First-principles data

r²SCAN run on rock-salt SrS (Fm-3m), N substituting for S, 1 in 27 (remark: doubtful) finished: substitution energy = 5.43 eV
r2SCAN+D3(BJ) run on ordered Al0.5Ga0.5H3 (Imma), Sn substitutional on Al, substituted fraction x = 1/4 (remark: doubtful: it includes the strain energy of another functional's geometry) finished: substitution energy = 2.56 eV
MACE-MPA-0+D3(BJ) (machine-learned potential) run on Mo2W2S5Se3 (Cm), Cr substitutional on Mo (next to 5 S and 1 Se), substituted fraction x = 1/4 finished: substitution energy = 1.26 eV
GGA-PBEsol run on GaB2P3 (P3m1), Si substitutional on P (next to 1 B), substituted fraction x = 1/12 (remark: doubtful) finished: substitution energy = 1.04 eV
MS2 run on MoSiAs (P4/nmm), Al substitutional on Si, substituted fraction x = 1/8 (remark: doubtful: it includes the strain energy of another functional's geometry) finished: substitution energy = -0.43 eV
GGA-PBE run on ordered Sn0.125Ge0.875 (Pmm2), Bi substitutional on Sn, substituted fraction x = 1/4 (remark: doubtful: it includes the strain energy of another functional's geometry) finished: substitution energy = 0.69 eV
SevenNet-0 (machine-learned potential) run on Sc4GeTe7 (P-3m1), As substituting for Te (site 4 of 4), 1 in 21 (remark: doubtful: it includes the strain energy of another functional's geometry) finished: substitution energy = 0.49 eV
PBE+D3(BJ) run on HfSnS3Se (P3m1), Br substituting for S (site 2 of 3), 1 in 12 finished: substitution energy = 0.25 eV
GGA-PBE run on MgZn2O3 (P3m1), Cu substituting for Mg (site 1 of 2), 1 in 6 finished: substitution energy = 5.01 eV
GGA-PBE run on ZrHfSi2O8 (I-4m2), In substitutional on Si (site 2 of 2), substituted fraction x = 1/8 finished: substitution energy = 7.93 eV
PBE+D3(BJ) run on ordered Sn0.5Ge0.5S2 (I41/a), Al substitutional on Ge, substituted fraction x = 1/10 finished: substitution energy = -0.94 eV
PET-MAD-S 1.6+D3(BJ) (machine-learned potential) run on indium monoarsenide (Pa-3), Zn substitutional on In, substituted fraction x = 1/16 finished: substitution energy = 0.42 eV
PBE+D3(BJ) run on W2Nb2Se5Te3 (P3m1), I substitutional on Te (site 1 of 3), substituted fraction x = 1/9 finished: substitution energy = 0.48 eV
r²SCAN run on ordered Sn0.25Si0.75 (P-4m2), In substitutional on Sn, substituted fraction x = 1/8 (remark: doubtful: it includes the strain energy of another functional's geometry) finished: substitution energy = 0.48 eV
GGA-PBEsol run on half-Heusler lithium zinc nitride, Hg substitutional on Li, substituted fraction x = 1/16 finished: substitution energy = 5.21 eV
PET-OMat-S (machine-learned potential) run on Zn4MgSSe4 (R3m), Bi substitutional on Zn (site 2 of 4), substituted fraction x = 1/12 finished: substitution energy = 2.10 eV
r²SCAN run on Mo3VTe8 (Pm), P substitutional on Te (site 4 of 8), substituted fraction x = 1/16 (remark: doubtful: it includes the strain energy of another functional's geometry) finished: substitution energy = 0.43 eV
GGA-PBEsol run on Al2GaInN4 (Pm), Ge substitutional on Ga, substituted fraction x = 1/4 finished: substitution energy = 1.74 eV
PET-OMat-S (machine-learned potential) run on AlCuCo (F-43m), Ag substitutional on Cu, substituted fraction x = 1/8 finished: substitution energy = 0.85 eV
MACE-MPA-0 (machine-learned potential) run on Al2InScO6 (R3), Ge substitutional on Al (site 1 of 2), substituted fraction x = 1/8 finished: substitution energy = 4.15 eV
GGA-PBE run on CSi7 (Pmm2), Al substituting for C, 1 in 4 (remark: doubtful: it includes the strain energy of another functional's geometry) finished: substitution energy = -0.35 eV
BLYP run on ordered Mg0.4Zn0.6O (R3m), Al substitutional on Zn (site 2 of 3), substituted fraction x = 1/9 (remark: doubtful: it includes the strain energy of another functional's geometry) finished: substitution energy = -2.46 eV
PBE+D3(BJ) run on CrO3 (Ama2), N substituting for O (site 2 of 3), 1 in 24 finished: substitution energy = 4.22 eV
SevenNet-0 (machine-learned potential) run on HfSrSb2 (R-3m), Se substitutional on Sb, substituted fraction x = 1/14 finished: substitution energy = -1.51 eV